DFT results

compound; system; functional; remark; result
gaseous Ta(SH)3; name: tris(sulfanyl)tantalum; r2SCAN-D4//ωB97X-D3(BJ); not checked against measurements; vertical detachment energy of the rearranged anion 2.06 eV
gaseous Ru(allyl)2; name: bis(allyl)ruthenium; r2SCAN-D4//ωB97X-D3(BJ); not checked against measurements; E(neutral) − E(anion) at the anion's equilibrium geometry 1.21 eV
gaseous (CF3)2C=CH2; name: hexafluoroisobutene; PBE0-D3(BJ)//ωB97X-D3(BJ); not checked against measurements; E(neutral) − E(anion) at the anion's equilibrium geometry 1.06 eV
gaseous AlH(OH2); name: aquahydridoaluminium; r2SCAN-D4//ωB97X-D3(BJ); not checked against measurements; negative-ion vertical detachment energy (ion made up of loosely held fragments) 0.84 eV